DFT results

Mn3Fe5 (Cmm2), +4.5% shear strain between [100] and [001] / MEAM (force field) / energy relative to the unstrained cell: 6.663 meV/atom / shear stress: 3.971 GPa
Cu2O (Pn-3m, #224), uniaxial strain ε = -3% along [111] / rigid-ion Morse (force field) / energy relative to the unstrained cell: 2.244 meV/atom / uniaxial stress, positive in tension: -1.903 GPa
Fe5Co2Ni3 (P2/m), -2% uniaxial strain along [010] / MEAM (force field) / energy relative to the unstrained cell: 3.352 meV/atom / uniaxial stress, positive in tension: -4.915 GPa
ordered Hf0.25Ti0.75Si (Pm, #6), ε_biax = +2% in the (001) plane, all other strains zero / SevenNet-0 (machine-learned potential) / energy relative to the unstrained cell: 12.36 meV/atom / mean in-plane stress, positive in tension: 6.142 GPa
LaAlO3 (Imma, #74), applied [100]–[010] shear of +3.38% / SevenNet-0 (machine-learned potential) / energy relative to the unstrained cell: 3.429 meV/atom / shear stress: 3.359 GPa
InN, (11-20) in-plane biaxial strain of +1% / PW91 / energy relative to the unstrained cell: 1.939 meV/atom / mean in-plane stress, positive in tension: 1.891 GPa
CuAu-I Al0.5Ga0.5As, (110) in-plane biaxial strain of -3% / DFT (PBEsol) / energy relative to the unstrained cell: 15.81 meV/atom / mean in-plane stress, positive in tension: -3.751 GPa
ordered LiTa0.5Nb0.5O3 (R3, #146), (11-20) in-plane biaxial strain of +0.5% / CHGNet 0.3.0 (machine-learned potential) / energy relative to the unstrained cell: 0.328 meV/atom / mean in-plane stress, positive in tension: 0.930 GPa